Ti at the Rh/α-Al2O3 coincidence phase boundary, (111) plane of Rh against the Al-terminated (0001) plane of α-Al2O3, one solute atom per 0.75 nm², matched at 3:1 surface cells, rotated by 30°, Al2O3 strained by -2.2% and -2.2% / RPBE (remark: the same calculation in r2SCAN missed its lab check; an idealized interface, with no sites tried inside the Al2O3; the cell's two interfaces act on each other across the thin layer) / Rice-Wang change in the work of separation per solute atom (negative if embrittling) (solute on the Rh fracture surface): -0.03 eV
Nb [Im-3m], substitutional Mo dopant (Mo_Nb) / RPBE on r²SCAN geometries (remark: not checked against measurements) / solution energy (against bulk Mo): -0.20 eV
CHCNCH* → CHCNC* + H* on Al/Ir-terminated IrAl(110) / harmonic transition-state theory on rev-vdW-DF2 (remark: this method missed its lab check on barriers) / log10 of the forward rate constant in s⁻¹ (200 °C): 1.4 / log10 of the forward rate constant in s⁻¹ (300 °C): 3.5 / log10 of the forward rate constant in s⁻¹ (400 °C): 5.0 / log10 of the backward rate constant in s⁻¹ (300 °C, per site at unit coverages): 2.6
GaP [F-43m], Mg substituting for Ga at the (110) antiphase boundary, after sliding sideways from the ideal structure, charge -1, relative to its site in the bulk / r²SCAN (VASP) (remark: not checked against measurements; the reference site may not be converged) / site energy (0.9 Å from the fault's middle, beside 3 P and 1 Ga): 0.638 eV / site energy (2.9 Å from the fault's middle, beside 4 P): -0.144 eV / site energy (4.9 Å from the fault's middle, beside 4 P): 0.030 eV / site energy (6.8 Å from the fault's middle, beside 4 P): -0.076 eV
reaction Ru(chd)* + O* → Ru* + cyclo[CH(O)CH2CH2CHCHCH]* on Ru(0001), chd: 1,3-cyclohexadiene / harmonic transition-state theory on r²SCAN+rVV10//rev-vdW-DF2 (remark: the same calculation in rev-vdW-DF2 missed its lab check on barriers) / log10 of the forward rate constant in s⁻¹ (200 °C, per site at unit coverages): -11.5 / log10 of the forward rate constant in s⁻¹ (300 °C, per site at unit coverages): -7.4 / log10 of the forward rate constant in s⁻¹ (400 °C, per site at unit coverages): -4.6 / log10 of the backward rate constant in s⁻¹ (300 °C, per site at unit coverages): 0.1
amorphous In-Ga-Zn oxide (In:Ga:Zn = 2:1:2), O atom (bonded to 3 In and 1 Zn; 2.60 Å from the defect) at an O vacancy holding one H (charge -1; as H on metal; the missing O was bonded to 3 In and 1 Ga; nearest metals Ga at 1.6 Å, In at 2.2 Å, In at 2.4 Å, In at 2.5 Å and Ga at 3.4 Å) / r2SCAN (remark: not checked against measurements; a learned potential made the glass; the structure isn't a minimum in HSE06; it may ionize in a larger cell; metals trap two of the electrons, and in HSE06 such forms are almost never as stable as charge +1; without the cell's charged background, about 0.2 eV higher per unit of positive charge; with the core hole its sign may differ) / initial-state O 1s binding-energy shift (relative to its element's mean in the defect-free film): 0.15 eV / initial-state O 1s binding-energy shift (relative to the same atom without the defect): -0.01 eV
amorphous multicomponent oxide with In, Ga and Zn cations in a mole ratio of 2:1:1, Ga atom (bonded to 5 O; to 4 O without the defect; 2.41 Å from the defect) at an O vacancy holding two H (charge +2; as one H on metal and a hydroxyl; the missing O was bonded to 1 In, 1 Ga and 2 Zn; nearest metals In at 1.8 Å, Zn at 2.0 Å, Zn at 2.2 Å, Ga at 2.4 Å and Zn at 3.6 Å) / r2SCAN (remark: not checked against measurements; a learned potential made the glass; without the cell's charged background, about 0.2 eV higher per unit of positive charge; with the core hole its sign may differ) / initial-state Ga 1s binding-energy shift (relative to its element's mean in the defect-free film): 0.04 eV / initial-state Ga 1s binding-energy shift (relative to the same atom without the defect): 0.12 eV
TiAl3 [I4/mmm], Zn atom occupying an Al lattice site (Zn_Al), the lowest of the inequivalent sites / RPBE on r²SCAN geometries (remark: not checked against measurements) / solution energy (against bulk Zn and bulk Al): 0.50 eV
Si2N2O [Cmc21], F on O's site next to a vacancy of N, charge +1, spin 1/2, about C1 symmetry, nucleus: Si with 2 N at 1.72 to 1.73 Å, 2.65 Å from the atom with the most spin / HSE06 (remark: this charge is never the stable one) / net spin on the atom (in its Voronoi cell): 0.191 electrons / net s spin on the atom (in its PAW sphere): -0.010 electrons / net p spin on the atom (in its PAW sphere): 0.046 electrons / net d spin on the atom (in its PAW sphere): 0.032 electrons
B substituting for Si at the coincidence interface of Si-terminated CoSi2(111) with Ta-terminated WC-type TaN(0001), one solute atom per 0.86 nm², matched at 7:12 surface cells, rotated by 10.9°, TaN strained by -2.2% and -2.2% / RPBE (remark: not checked against measurements; an idealized interface, with no sites tried inside the TaN) / segregation energy from a substitutional site in bulk CoSi2 (negative if bound) (most stable site): -1.49 eV
interstitial Co atom in OSG (SiCOH) with two methyl groups per three Si atoms, charge 0, mean over cells' lowest sites / DD-PBE0 on r²SCAN geometries (remark: not checked against measurements; the glass is a bond-switching model) / solution energy (against a free Co atom): -0.44 eV
H2Se adsorption complex on clean Cu(111), coverage 1.14 per nm², intact / vdW-DF2 (remark: the same calculation in r2SCAN+rVV10 missed its lab check) / adsorption energy (negative if bound): -0.30 eV